First-principles data

Crystal; Case; Method; Remark; Result
gaseous Ta(NtBu)H3; name: (tert-butylimido)trihydridotantalum; G0W0@ωB97X-D3(BJ)//ωB97X-D3(BJ); not checked against measurements; "binding energy of occupied level 7 counted down from the HOMO, degenerate levels counted once 14.0 eV; binding energy of occupied level 8 counted down from the HOMO, degenerate levels counted once 15.3 eV; binding energy of occupied level 9 counted down from the HOMO, degenerate levels counted once 15.6 eV; binding energy of occupied level 10 counted down from the HOMO, degenerate levels counted once 17.8 eV; binding energy of occupied level 11 counted down from the HOMO, degenerate levels counted once 22.4 eV; binding energy of occupied level 12 counted down from the HOMO, degenerate levels counted once 23.0 eV"
gaseous isoprene; name: 2-methyl-1,3-butadiene; G0W0@ωB97X-D3(BJ)//ωB97X-D3(BJ); -; "binding energy of occupied level 7 counted down from the HOMO, degenerate levels counted once 14.7 eV; binding energy of occupied level 8 counted down from the HOMO, degenerate levels counted once 15.7 eV; binding energy of occupied level 9 counted down from the HOMO, degenerate levels counted once 16.2 eV; binding energy of occupied level 10 counted down from the HOMO, degenerate levels counted once 17.7 eV; binding energy of occupied level 11 counted down from the HOMO, degenerate levels counted once 19.8 eV"
gaseous SiF(NH2)3; name: triaminofluorosilane; G0W0@ωB97X-D3(BJ)//ωB97X-D3(BJ); -; "binding energy of occupied level 7 counted down from the HOMO, degenerate levels counted once 15.5 eV; binding energy of occupied level 8 counted down from the HOMO, degenerate levels counted once 15.8 eV; binding energy of occupied level 9 counted down from the HOMO, degenerate levels counted once 16.9 eV; binding energy of occupied level 10 counted down from the HOMO, degenerate levels counted once 17.2 eV; binding energy of occupied level 11 counted down from the HOMO, degenerate levels counted once 17.3 eV; binding energy of occupied level 12 counted down from the HOMO, degenerate levels counted once 18.6 eV"
gaseous TiClI; name: chloroiodotitanium; G0W0@ωB97X-D3(BJ)//ωB97X-D3(BJ); not checked against measurements; "binding energy of occupied level 7 counted down from the HOMO, degenerate levels counted once 12.9 eV; binding energy of occupied level 8 counted down from the HOMO, degenerate levels counted once 13.1 eV; binding energy of occupied level 9 counted down from the HOMO, degenerate levels counted once 20.7 eV; binding energy of occupied level 10 counted down from the HOMO, degenerate levels counted once 24.2 eV"
gaseous CuCp(N2); name: (cyclopentadienyl)(dinitrogen)copper; G0W0@ωB97X-D3(BJ)//ωB97X-D3(BJ); not checked against measurements; "binding energy of occupied level 7 counted down from the HOMO, degenerate levels counted once 13.4 eV; binding energy of occupied level 8 counted down from the HOMO, degenerate levels counted once 16.6 eV; binding energy of occupied level 9 counted down from the HOMO, degenerate levels counted once 17.1 eV; binding energy of occupied level 10 counted down from the HOMO, degenerate levels counted once 17.2 eV; binding energy of occupied level 11 counted down from the HOMO, degenerate levels counted once 17.5 eV; binding energy of occupied level 12 counted down from the HOMO, degenerate levels counted once 20.6 eV"
gaseous CuCl(C2Me2); name: (2-butyne)chlorocopper; G0W0@ωB97X-D3(BJ)//ωB97X-D3(BJ); not checked against measurements; "binding energy of occupied level 7 counted down from the HOMO, degenerate levels counted once 10.8 eV; binding energy of occupied level 8 counted down from the HOMO, degenerate levels counted once 10.9 eV; binding energy of occupied level 9 counted down from the HOMO, degenerate levels counted once 11.8 eV; binding energy of occupied level 10 counted down from the HOMO, degenerate levels counted once 12.6 eV; binding energy of occupied level 11 counted down from the HOMO, degenerate levels counted once 15.8 eV; binding energy of occupied level 12 counted down from the HOMO, degenerate levels counted once 16.1 eV"
gaseous MnF4; name: manganese tetrafluoride; G0W0@ωB97X-D3(BJ)//ωB97X-D3(BJ); not checked against measurements; "binding energy of occupied level 7 counted down from the HOMO, degenerate levels counted once 16.8 eV; binding energy of occupied level 8 counted down from the HOMO, degenerate levels counted once 17.2 eV; binding energy of occupied level 9 counted down from the HOMO, degenerate levels counted once 17.7 eV; binding energy of occupied level 10 counted down from the HOMO, degenerate levels counted once 18.1 eV; binding energy of occupied level 11 counted down from the HOMO, degenerate levels counted once 18.6 eV; binding energy of occupied level 12 counted down from the HOMO, degenerate levels counted once 36.8 eV"
gaseous HfH(NMe2)3; name: tris(dimethylamido)hydridohafnium; G0W0@ωB97X-D3(BJ)//ωB97X-D3(BJ); not checked against measurements; "binding energy of occupied level 7 counted down from the HOMO, degenerate levels counted once 15.5 eV; binding energy of occupied level 8 counted down from the HOMO, degenerate levels counted once 16.1 eV; binding energy of occupied level 9 counted down from the HOMO, degenerate levels counted once 19.8 eV; binding energy of occupied level 10 counted down from the HOMO, degenerate levels counted once 22.9 eV; binding energy of occupied level 11 counted down from the HOMO, degenerate levels counted once 27.1 eV; binding energy of occupied level 12 counted down from the HOMO, degenerate levels counted once 39.1 eV"
gaseous HfCp2(OMe); name: bis(cyclopentadienyl)(methoxo)hafnium; G0W0@ωB97X-D3(BJ)//ωB97X-D3(BJ); not checked against measurements; "binding energy of occupied level 7 counted down from the HOMO, degenerate levels counted once 10.3 eV; binding energy of occupied level 8 counted down from the HOMO, degenerate levels counted once 12.8 eV; binding energy of occupied level 9 counted down from the HOMO, degenerate levels counted once 13.0 eV; binding energy of occupied level 10 counted down from the HOMO, degenerate levels counted once 13.6 eV; binding energy of occupied level 11 counted down from the HOMO, degenerate levels counted once 14.8 eV; binding energy of occupied level 12 counted down from the HOMO, degenerate levels counted once 14.9 eV"
gaseous TaHCl4; name: tetrachlorohydridotantalum; G0W0@ωB97X-D3(BJ)//ωB97X-D3(BJ); not checked against measurements; "binding energy of occupied level 7 counted down from the HOMO, degenerate levels counted once 13.9 eV; binding energy of occupied level 8 counted down from the HOMO, degenerate levels counted once 14.0 eV; binding energy of occupied level 9 counted down from the HOMO, degenerate levels counted once 14.4 eV; binding energy of occupied level 10 counted down from the HOMO, degenerate levels counted once 14.9 eV; binding energy of occupied level 11 counted down from the HOMO, degenerate levels counted once 24.9 eV; binding energy of occupied level 12 counted down from the HOMO, degenerate levels counted once 25.5 eV"
gaseous Ta(NEt2); name: (diethylamido)tantalum; G0W0@ωB97X-D3(BJ)//ωB97X-D3(BJ); not checked against measurements; "binding energy of occupied level 7 counted down from the HOMO, degenerate levels counted once 12.5 eV; binding energy of occupied level 8 counted down from the HOMO, degenerate levels counted once 12.9 eV; binding energy of occupied level 9 counted down from the HOMO, degenerate levels counted once 13.3 eV; binding energy of occupied level 10 counted down from the HOMO, degenerate levels counted once 13.7 eV; binding energy of occupied level 11 counted down from the HOMO, degenerate levels counted once 14.5 eV; binding energy of occupied level 12 counted down from the HOMO, degenerate levels counted once 16.3 eV"
gaseous Ta(allyl)Cl4; name: (allyl)tetrachlorotantalum; G0W0@ωB97X-D3(BJ)//ωB97X-D3(BJ); not checked against measurements; "binding energy of occupied level 7 counted down from the HOMO, degenerate levels counted once 12.9 eV; binding energy of occupied level 8 counted down from the HOMO, degenerate levels counted once 13.4 eV; binding energy of occupied level 9 counted down from the HOMO, degenerate levels counted once 13.4 eV; binding energy of occupied level 10 counted down from the HOMO, degenerate levels counted once 13.8 eV; binding energy of occupied level 11 counted down from the HOMO, degenerate levels counted once 14.2 eV; binding energy of occupied level 12 counted down from the HOMO, degenerate levels counted once 14.2 eV"
gaseous AcOtBu; name: tert-butyl acetate; G0W0@ωB97X-D3(BJ)//ωB97X-D3(BJ); -; "binding energy of occupied level 7 counted down from the HOMO, degenerate levels counted once 13.8 eV; binding energy of occupied level 8 counted down from the HOMO, degenerate levels counted once 14.3 eV; binding energy of occupied level 9 counted down from the HOMO, degenerate levels counted once 14.4 eV; binding energy of occupied level 10 counted down from the HOMO, degenerate levels counted once 14.9 eV; binding energy of occupied level 11 counted down from the HOMO, degenerate levels counted once 15.1 eV; binding energy of occupied level 12 counted down from the HOMO, degenerate levels counted once 15.4 eV"
gaseous TaFCl2; name: dichlorofluorotantalum; G0W0@ωB97X-D3(BJ)//ωB97X-D3(BJ); "not checked against measurements; a ground state's spin is unsure; spin-contaminated"; "binding energy of occupied level 7 counted down from the HOMO, degenerate levels counted once 17.0 eV; binding energy of occupied level 8 counted down from the HOMO, degenerate levels counted once 25.4 eV; binding energy of occupied level 9 counted down from the HOMO, degenerate levels counted once 36.6 eV"
gaseous RuF2(CO); name: carbonyldifluororuthenium; G0W0@ωB97X-D3(BJ)//ωB97X-D3(BJ); not checked against measurements; "binding energy of occupied level 7 counted down from the HOMO, degenerate levels counted once 13.3 eV; binding energy of occupied level 8 counted down from the HOMO, degenerate levels counted once 13.8 eV; binding energy of occupied level 9 counted down from the HOMO, degenerate levels counted once 14.0 eV; binding energy of occupied level 10 counted down from the HOMO, degenerate levels counted once 14.7 eV; binding energy of occupied level 11 counted down from the HOMO, degenerate levels counted once 15.1 eV; binding energy of occupied level 12 counted down from the HOMO, degenerate levels counted once 15.5 eV"
gaseous CrO(OH); name: hydroxooxochromium; G0W0@ωB97X-D3(BJ)//ωB97X-D3(BJ); not checked against measurements; "binding energy of occupied level 7 counted down from the HOMO, degenerate levels counted once 12.7 eV; binding energy of occupied level 8 counted down from the HOMO, degenerate levels counted once 12.8 eV; binding energy of occupied level 9 counted down from the HOMO, degenerate levels counted once 12.9 eV; binding energy of occupied level 10 counted down from the HOMO, degenerate levels counted once 13.2 eV; binding energy of occupied level 11 counted down from the HOMO, degenerate levels counted once 17.4 eV; binding energy of occupied level 12 counted down from the HOMO, degenerate levels counted once 27.5 eV"
gaseous IMe; name: 1,3-dimethylimidazol-2-ylidene; G0W0@ωB97X-D3(BJ)//ωB97X-D3(BJ); -; "binding energy of occupied level 7 counted down from the HOMO, degenerate levels counted once 14.6 eV; binding energy of occupied level 8 counted down from the HOMO, degenerate levels counted once 15.0 eV; binding energy of occupied level 9 counted down from the HOMO, degenerate levels counted once 15.4 eV; binding energy of occupied level 10 counted down from the HOMO, degenerate levels counted once 15.7 eV; binding energy of occupied level 11 counted down from the HOMO, degenerate levels counted once 15.9 eV; binding energy of occupied level 12 counted down from the HOMO, degenerate levels counted once 17.4 eV"
gaseous Y(OMe)2; name: dimethoxoyttrium; G0W0@ωB97X-D3(BJ)//ωB97X-D3(BJ); not checked against measurements; "binding energy of occupied level 7 counted down from the HOMO, degenerate levels counted once 15.1 eV; binding energy of occupied level 8 counted down from the HOMO, degenerate levels counted once 21.5 eV; binding energy of occupied level 9 counted down from the HOMO, degenerate levels counted once 28.8 eV; binding energy of occupied level 10 counted down from the HOMO, degenerate levels counted once 29.3 eV; binding energy of occupied level 11 counted down from the HOMO, degenerate levels counted once 32.5 eV; binding energy of occupied level 12 counted down from the HOMO, degenerate levels counted once 33.0 eV"
gaseous ScHEt2; name: diethylhydridoscandium; G0W0@ωB97X-D3(BJ)//ωB97X-D3(BJ); not checked against measurements; "binding energy of occupied level 7 counted down from the HOMO, degenerate levels counted once 15.4 eV; binding energy of occupied level 8 counted down from the HOMO, degenerate levels counted once 15.7 eV; binding energy of occupied level 9 counted down from the HOMO, degenerate levels counted once 19.9 eV; binding energy of occupied level 10 counted down from the HOMO, degenerate levels counted once 24.2 eV; binding energy of occupied level 11 counted down from the HOMO, degenerate levels counted once 38.0 eV"
gaseous Hf(NCO)3; name: tris(isocyanato)hafnium; G0W0@ωB97X-D3(BJ)//ωB97X-D3(BJ); not checked against measurements; "binding energy of occupied level 7 counted down from the HOMO, degenerate levels counted once 17.1 eV; binding energy of occupied level 8 counted down from the HOMO, degenerate levels counted once 17.9 eV; binding energy of occupied level 9 counted down from the HOMO, degenerate levels counted once 18.2 eV; binding energy of occupied level 10 counted down from the HOMO, degenerate levels counted once 28.7 eV; binding energy of occupied level 11 counted down from the HOMO, degenerate levels counted once 34.3 eV"
gaseous NF2Br; name: bromodifluoroamine; G0W0@ωB97X-D3(BJ)//ωB97X-D3(BJ); -; "binding energy of occupied level 7 counted down from the HOMO, degenerate levels counted once 18.7 eV; binding energy of occupied level 8 counted down from the HOMO, degenerate levels counted once 19.2 eV"
gaseous Hf(vinyl)(OMe)3; name: trimethoxo(vinyl)hafnium; G0W0@ωB97X-D3(BJ)//ωB97X-D3(BJ); not checked against measurements; "binding energy of occupied level 7 counted down from the HOMO, degenerate levels counted once 14.9 eV; binding energy of occupied level 8 counted down from the HOMO, degenerate levels counted once 15.2 eV; binding energy of occupied level 9 counted down from the HOMO, degenerate levels counted once 15.4 eV; binding energy of occupied level 10 counted down from the HOMO, degenerate levels counted once 15.6 eV; binding energy of occupied level 11 counted down from the HOMO, degenerate levels counted once 18.0 eV; binding energy of occupied level 12 counted down from the HOMO, degenerate levels counted once 21.9 eV"
gaseous (SiCl3)2O; name: hexachlorodisiloxane; G0W0@ωB97X-D3(BJ)//ωB97X-D3(BJ); -; "binding energy of occupied level 7 counted down from the HOMO, degenerate levels counted once 14.0 eV; binding energy of occupied level 8 counted down from the HOMO, degenerate levels counted once 15.1 eV; binding energy of occupied level 9 counted down from the HOMO, degenerate levels counted once 16.1 eV; binding energy of occupied level 10 counted down from the HOMO, degenerate levels counted once 16.1 eV; binding energy of occupied level 11 counted down from the HOMO, degenerate levels counted once 16.5 eV; binding energy of occupied level 12 counted down from the HOMO, degenerate levels counted once 17.6 eV"
gaseous GaH2(NMe3); name: dihydrido(trimethylamine)gallium; G0W0@ωB97X-D3(BJ)//ωB97X-D3(BJ); not checked against measurements; "binding energy of occupied level 7 counted down from the HOMO, degenerate levels counted once 13.8 eV; binding energy of occupied level 8 counted down from the HOMO, degenerate levels counted once 14.1 eV; binding energy of occupied level 9 counted down from the HOMO, degenerate levels counted once 15.0 eV; binding energy of occupied level 10 counted down from the HOMO, degenerate levels counted once 16.9 eV; binding energy of occupied level 11 counted down from the HOMO, degenerate levels counted once 17.5 eV; binding energy of occupied level 12 counted down from the HOMO, degenerate levels counted once 20.7 eV"
gaseous MoMeF; name: fluoro(methyl)molybdenum; G0W0@ωB97X-D3(BJ)//ωB97X-D3(BJ); not checked against measurements; "binding energy of occupied level 7 counted down from the HOMO, degenerate levels counted once 13.7 eV; binding energy of occupied level 8 counted down from the HOMO, degenerate levels counted once 14.0 eV; binding energy of occupied level 9 counted down from the HOMO, degenerate levels counted once 14.0 eV; binding energy of occupied level 10 counted down from the HOMO, degenerate levels counted once 14.0 eV; binding energy of occupied level 11 counted down from the HOMO, degenerate levels counted once 14.2 eV; binding energy of occupied level 12 counted down from the HOMO, degenerate levels counted once 14.4 eV"
gaseous RhMeF2; name: difluoro(methyl)rhodium; G0W0@ωB97X-D3(BJ)//ωB97X-D3(BJ); not checked against measurements; "binding energy of occupied level 7 counted down from the HOMO, degenerate levels counted once 13.3 eV; binding energy of occupied level 8 counted down from the HOMO, degenerate levels counted once 13.6 eV; binding energy of occupied level 9 counted down from the HOMO, degenerate levels counted once 14.0 eV; binding energy of occupied level 10 counted down from the HOMO, degenerate levels counted once 14.4 eV; binding energy of occupied level 11 counted down from the HOMO, degenerate levels counted once 14.4 eV; binding energy of occupied level 12 counted down from the HOMO, degenerate levels counted once 14.9 eV"
gaseous InMeBr; name: bromo(methyl)indium; G0W0@ωB97X-D3(BJ)//ωB97X-D3(BJ); not checked against measurements; "binding energy of occupied level 7 counted down from the HOMO, degenerate levels counted once 13.5 eV; binding energy of occupied level 8 counted down from the HOMO, degenerate levels counted once 14.5 eV; binding energy of occupied level 9 counted down from the HOMO, degenerate levels counted once 22.2 eV; binding energy of occupied level 10 counted down from the HOMO, degenerate levels counted once 23.0 eV; binding energy of occupied level 11 counted down from the HOMO, degenerate levels counted once 24.7 eV; binding energy of occupied level 12 counted down from the HOMO, degenerate levels counted once 24.9 eV"
gaseous MoSCl2; name: dichlorosulfidomolybdenum; G0W0@ωB97X-D3(BJ)//ωB97X-D3(BJ); not checked against measurements; "binding energy of occupied level 7 counted down from the HOMO, degenerate levels counted once 12.2 eV; binding energy of occupied level 8 counted down from the HOMO, degenerate levels counted once 12.6 eV; binding energy of occupied level 9 counted down from the HOMO, degenerate levels counted once 13.0 eV; binding energy of occupied level 10 counted down from the HOMO, degenerate levels counted once 13.1 eV; binding energy of occupied level 11 counted down from the HOMO, degenerate levels counted once 13.6 eV; binding energy of occupied level 12 counted down from the HOMO, degenerate levels counted once 13.9 eV"
gaseous Fe(CO)3(NCMe); name: (acetonitrile)tricarbonyliron; G0W0@ωB97X-D3(BJ)//ωB97X-D3(BJ); not checked against measurements; "binding energy of occupied level 7 counted down from the HOMO, degenerate levels counted once 13.7 eV; binding energy of occupied level 8 counted down from the HOMO, degenerate levels counted once 13.8 eV; binding energy of occupied level 9 counted down from the HOMO, degenerate levels counted once 14.7 eV; binding energy of occupied level 10 counted down from the HOMO, degenerate levels counted once 15.0 eV; binding energy of occupied level 11 counted down from the HOMO, degenerate levels counted once 16.2 eV; binding energy of occupied level 12 counted down from the HOMO, degenerate levels counted once 17.1 eV"
gaseous SiMe2I2; name: diiododimethylsilane; G0W0@ωB97X-D3(BJ)//ωB97X-D3(BJ); -; "binding energy of occupied level 7 counted down from the HOMO, degenerate levels counted once 12.2 eV; binding energy of occupied level 8 counted down from the HOMO, degenerate levels counted once 14.6 eV; binding energy of occupied level 9 counted down from the HOMO, degenerate levels counted once 15.1 eV; binding energy of occupied level 10 counted down from the HOMO, degenerate levels counted once 16.1 eV"
gaseous CrO2H2; name: dihydridodioxochromium; G0W0@ωB97X-D3(BJ)//ωB97X-D3(BJ); not checked against measurements; "binding energy of occupied level 7 counted down from the HOMO, degenerate levels counted once 15.2 eV; binding energy of occupied level 8 counted down from the HOMO, degenerate levels counted once 15.5 eV; binding energy of occupied level 9 counted down from the HOMO, degenerate levels counted once 29.5 eV"
gaseous SiMe3(NEt2); name: (diethylamino)trimethylsilane; G0W0@ωB97X-D3(BJ)//ωB97X-D3(BJ); -; "binding energy of occupied level 7 counted down from the HOMO, degenerate levels counted once 13.9 eV; binding energy of occupied level 8 counted down from the HOMO, degenerate levels counted once 14.3 eV; binding energy of occupied level 9 counted down from the HOMO, degenerate levels counted once 14.3 eV; binding energy of occupied level 10 counted down from the HOMO, degenerate levels counted once 14.8 eV; binding energy of occupied level 11 counted down from the HOMO, degenerate levels counted once 15.3 eV; binding energy of occupied level 12 counted down from the HOMO, degenerate levels counted once 15.9 eV"